Task: estimate the r²SCAN+rVV10 on rescaled r²SCAN geometries result for interstitial S in WC (P-6m2) (another low site, S takes a site of C and pushes that atom out, S next to 6 W and 9 C, host C displaced off the lattice sites, 0.05 Å from the nearest ideal C site) (remark: not checked against measurements).
Answer: relative energy (above r2SCAN's most stable site, which has S next to 6 W and 9 C, host C displaced off the lattice sites; without zero-point energy) 0.15 eV

Task: estimate the DFT (r2SCAN) result for the P interstitial in nickel monosilicide (NiSi) (Pnma) (non-ground-state site, P on an Si site plus one Si antisite on the Ni sublattice, CN 5 Ni / 2 Si, host Ni displaced, d = 0.29 Å to nearest ideal Si site) (remark: not checked against measurements; the lowest interstitial has a host atom off its site, which may take a high barrier to reach).
Answer: relative energy (above r2SCAN's most stable site, which has P next to 5 Ni and 2 Si, one Si atom moved from its own site to a site of Ni, host Ni displaced off the lattice sites; without zero-point energy) 0.14 eV

Q: What does DFT (r2SCAN) give for the O interstitial in dimolybdenum carbide (Mo₂C) (Pbcn) (other low-energy O position, 6 Mo + 2 C coordination, distance to nearest ideal Mo site 2.04 Å) (remark: not checked against measurements; the lowest interstitial has a host atom off its site, which may take a high barrier to reach)?
A: The relative energy (above r2SCAN's most stable site, which has O next to 4 Mo, host C displaced off the lattice sites; without zero-point energy) is 0.13 eV.

Task: estimate the PBEsol on rescaled r²SCAN geometries result for the Cl interstitial in Ti₂CN (I4₁/amd) (another low site, Cl takes a site of N and pushes that atom out, Cl next to 6 Ti and 7 C and 4 N, one N atom moved from its own site to a site of C, host C displaced off the lattice sites, 0.03 Å from the nearest ideal N site) (remark: not checked against measurements; the lowest interstitial has a host atom off its site, which may take a high barrier to reach; the small cell strains the interstitial, raising its energy).
Answer: relative energy (above r2SCAN's most stable site, which has Cl next to 6 Ti and 8 N and 1 C, host C displaced off the lattice sites; without zero-point energy) 0.57 eV

Task: estimate the PBEsol on rescaled r²SCAN geometries result for interstitial C in RhSi (Pnma) (another low site, C next to 3 Si and 2 Rh, 1.43 Å from the nearest ideal Rh site) (remark: not checked against measurements).
Answer: relative energy (above r2SCAN's most stable site, which has C next to 3 Si and 2 Rh, host Si displaced off the lattice sites; without zero-point energy) 0.11 eV

Task: estimate the RPBE on rescaled r²SCAN geometries result for the Cl interstitial in tantalum hemicarbide (Ta₂C) (P3̄m1) (another low-energy site, Cl takes the site of one C and kicks it out, Cl with 6 Ta neighbors and 0.01 Å from the nearest ideal C site, host C off-lattice) (remark: not checked against measurements; the lowest interstitial has a host atom off its site, which may take a high barrier to reach).
Answer: relative energy (above r2SCAN's most stable site, which has Cl next to 6 Ta, host C displaced off the lattice sites; without zero-point energy) -0.03 eV